Task: estimate the rev-vdW-DF2 result for the reaction Ir(EtCp)(chd)* → Ir(EtCp)* + chd* on Ir(100) (chd: 1,3-cyclohexadiene) (remark: this method missed its lab check; an adsorbed state has a lower form, perhaps behind a barrier; a much lower path may exist; DFT didn't follow the whole path).
Answer: reaction barrier measured from the adsorbed reactant 2.62 eV

Q: What does r2SCAN+rVV10//rev-vdW-DF2 give for CH3* dissociation to CH2* + H* on the (110) face of Al-terminated D0₂₃ (ZrAl3-type) ZrAl3 (remark: the same calculation in rev-vdW-DF2 missed its lab check)?
A: The reaction barrier measured from the adsorbed reactant is 1.28 eV.

Q: What does r2SCAN+rVV10//rev-vdW-DF2 give for the reaction CH3* → CH2* + H* on Ru/Si-terminated CsCl-type RuSi(110) precovered with 8.2 CH3 per nm² (lateral cell area: 0.97 nm²) (remark: the same calculation in rev-vdW-DF2 missed its lab check on clean surfaces' barriers; the surface itself rearranges; the layer rearranges into a higher form than its reference, and a lower one may exist)?
A: The reaction barrier measured from the adsorbed reactant is 0.32 eV, the reverse activation barrier from the separately adsorbed products is 0.33 eV and the change in transition-state energy from the clean surface, with both energies relative to the gas is 0.49 eV.

Task: estimate the optB88-vdW//rev-vdW-DF2 result for the reaction [CH3][N]1[SiH2]2[N]([CH3])[C]12[CH3]* → cyclo[C(CH3)(NCH3)N(CH3)SiH2]* on Ni/Si-terminated NiSi(010) (axes b < a < c) (remark: the same calculation in rev-vdW-DF2 missed its lab check; a bond is so stretched that an adsorbate may be little more than its pieces; further bonds break past the saddle; the top lies below the separated reactants or products).
Answer: reaction barrier measured from the adsorbed reactant 0.25 eV